## gaseous ZnCpMe, name: (cyclopentadienyl)(methyl)zinc
B2GP-PLYP-D3(BJ)//ωB97X-D3(BJ) results
remark: not checked against measurements; the ion is at best metastable
adiabatic electron affinity (AEA) for forming the rearranged anion: -0.18 eV
vertical detachment energy (VDE) of the structurally rearranged anion: 0.82 eV

## bare Ru(0001), reaction HfCp(NMe2)3 → Hf(C5H5)(NMe2)2* + NMe2* (HfCp(NMe2)3 = (cyclopentadienyl)tris(dimethylamido)hafnium) at a full inhibitor layer of acetylacetone (enol) (bound by Hacac → C5H7O2* + ½ H2; 2.5 per nm²), less one molecule per cell,, 1.57 nm² cell, gas at 10 Pa
transition-state theory on rev-vdW-DF2//r2SCAN+rVV10 results
remark: not checked against measurements; from a constrained structure, not a true saddle; the product can fall back, so it assumes a further step that takes 1 s; with estimated vibrations
log10 of the site-normalised net rate (s⁻¹) at 150 °C, parallel reactions not considered: -22.4
log10 of the site-normalised net rate (s⁻¹) at 250 °C, parallel reactions not considered: -22.1
log10 of the site-normalised net rate (s⁻¹) at 350 °C, parallel reactions not considered: -21.8

## reaction Al(iPr-amd)(CH3)* → Al(iPr-amd)* + CH3* on Al-terminated θ-CuAl2(001), iPr-amd: N,N'-diisopropylacetamidinate
r2SCAN+rVV10//rev-vdW-DF2 results
remark: the same calculation in rev-vdW-DF2 missed its lab check
activation barrier relative to the adsorbed reactant: 0.86 eV

## clean TiN(100) slab, surface Ti atom (bonded to 5 N, and to F of the adsorbate; 0.2 Å above the adsorbate-free surface's top heavy atom) beside the adsorbed product of the step MoF6 → MoF5* + F*, surface concentration Γ = 0.86 nm⁻²
RPBE ΔSCF on r2SCAN+rVV10 geometries results
remark: its lab check passed, but had no case like this; the program warned about the relaxation's electronic state; may be in another magnetic state; its calibration, in a metal, may not carry over; the product may have lower forms; may include a change of magnetic state
titanium 2p3/2 electron binding energy below the Fermi level after calibration against a single experimental peak: 455.03 eV

## β-Si3N4(0001) with 6.0 NH2 and 6.0 NH per nm², Br atom (bonded to Br) of intact adsorbed Br2, coverage 0.67 per nm²
HSE06 ΔSCF on r2SCAN+rVV10 geometries results
remark: its lab check passed, but had no case like this; less sure, as electrons probably drifted into a level that the hole pulls down
Br 3d5/2 binding energy (referenced to the vacuum level of the adsorbate-free surface, calibrated to one measured line): 72.78 eV

## bare (110) face of tungsten, reaction Hf(MeCp)2Me(OMe) → C14H19HfO* + H* (by C-H scission; Hf(MeCp)2Me(OMe) = methoxo(methyl)bis(methylcyclopentadienyl)hafnium) at a full inhibitor layer of pyridine (bound by pyridine → C5H4N* + ½ H2; 4.7 per nm²), less one molecule per cell,, A = 1.48 nm², P = 10 Pa
transition-state theory on r2SCAN+rVV10 results
remark: not checked against measurements; a product has no bond to the surface, and might desorb; assumes that the H is carried off; the reference layer relaxed to a lower form; with estimated vibrations
log10 of the site-normalised net rate (s⁻¹) at 150 °C, parallel reactions not considered: -7.6
log10 of the site-normalised net rate (s⁻¹) at 250 °C, parallel reactions not considered: -7.0
log10 of the site-normalised net rate (s⁻¹) at 350 °C, parallel reactions not considered: -6.5

## gas-phase reaction In(nPr)Cl2 → InHCl2 + propene
transition-state theory on ωB97M-V//PBE0-D3(BJ) results
remark: not checked against measurements
log10 k∞ (s⁻¹) at 200 °C: -8.3
log10 k∞ (s⁻¹) at 300 °C: -4.6
log10 k∞ (s⁻¹) at 400 °C: -1.9

## a-Al2O3/SnO(001), O atom (bonded to 2 Al at 1.69 to 1.74 Å with an angle of 143°; 2.0 Å into the amorphous Al2O3 from the interface) in a stack
HSE06 on HSE06+D3(BJ) geometries results
remark: one small model of the interface
IAO atomic charge of oxygen in the electronic ground state: -0.96 e

## reaction TiCl3(NH2)(g) + e⁻ → TiCl3⁺(g) + NH2(g) + 2e⁻
B2GP-PLYP-D3(BJ)//ωB97X-D3(BJ) results
remark: not checked against measurements
thermochemical threshold at 0 K: 12.27 eV

## P42/nmc tetragonal ZrO2, Zn on 3.12% of cation sites, compensating O vacancies on 1.56% of O sites, Zr31ZnO63 SQS supercell, one configuration, matched to the polar phase's (111) plane at +2% biaxial strain, own lowest-energy orientation
r2SCAN meta-GGA results
remark: not checked against measurements; the tetragonal cell is distorted, and is tetragonal only on average
shortest pseudocubic lattice parameter: 5.117 Å
length of the middle pseudocubic axis: 5.133 Å
long-axis lattice parameter of the pseudocubic cell: 5.260 Å

## gas-phase dissociative ionization e⁻ + ZnEt2(OH2) → ZnEt2⁺ + H2O + 2 e⁻
PBE0-D3(BJ)//ωB97X-D3(BJ) results
remark: not checked against measurements
thermochemical threshold at 0 K: 8.10 eV

## carbon (No. 227), substitutional N dopant complexed with a substitutional Si dopant, charge +1, atom: Si with 1 N at 1.72 Å and 3 C at 1.72 Å, part of the defect
PBEsol ΔSCF on r2SCAN geometries results
remark: such values missed their lab check; the frozen core may make Si's shifts 10 to 20% too large
Si 2p core-level binding energy shift relative to substitutional Si on the C site in charge state 0: 1.88 eV